First-principles data

ordered SnGe₀.₅Si₁.₅N₄ (space group Pm, no. 6), ε_[001] = -1.2%, uniaxial | DFT-LDA | calculated band gap 1.85 eV
Pb2ZrTiO6 (space group R3m) | PBEsol0 (remark: doubtful: the step to a band edge, which was taken from another method's bands, may not hold here) | calculated band gap 4.79 eV
SnCdAu₃ (space group P3m1, no. 156) | SevenNet-0 (machine-learned potential) | volume 22.3 Å³/atom
α-NiS (space group P63/mmc), -1% biaxial strain in the (0001) plane | DFT (PBE) | density of states within about 0.2 eV of the Fermi level 0.607 states/eV per atom | mean Fermi velocity 3.553 10⁵ m/s
AlPO₄ (space group I-4, no. 82), under biaxial strain of -0.75% in the (001) plane | DFT-LDA | calculated band gap 5.96 eV; vs measured: unstrained AlPO4 (phase not stated): optical gap 8.1 eV
ordered Sn₀.₅Si₀.₅O₂ (space group Cmmm, no. 65), under biaxial strain of +2% in the (001) plane | DFT (PBEsol) (remark: without LO-TO splitting) | top optical phonon 787 cm-1
SbGaAlN₃ (space group Cc, no. 9) | SevenNet-0+D3(BJ) (machine-learned potential) | energy of formation -0.48 eV/atom
Al₂CrB₆ (space group R-3m, no. 166) | MACE-MPA-0 (machine-learned potential) | shear modulus (Hill average) 109.8 GPa | Young's modulus (Hill average) 291.2 GPa | elastic constant C11 503.7 GPa | elastic constant C12 207.8 GPa | elastic constant C13 157.5 GPa | elastic constant C33 458.1 GPa
LuIn2Ge (space group P4/mmm) | DFT (PBEsol) | density of states within about 0.2 eV of the Fermi level 0.378 states/eV per atom | mean Fermi velocity 7.586 10⁵ m/s | shear modulus (Hill average) 30.39 GPa | Young's modulus (Hill average) 79.99 GPa | elastic constant C11 110.3 GPa | elastic constant C12 54.80 GPa
Cu₂AgNi (space group P2₁/m, no. 11) | DFT-LDA | density of states within about 0.2 eV of the Fermi level 0.520 states/eV per atom
Ca3BiVO7 (space group I4mm) | rSCAN | net moment 0.08 μB/atom
Ga2PAs (space group P3m1) | DFT (PBE) | volume 22.3 Å³/atom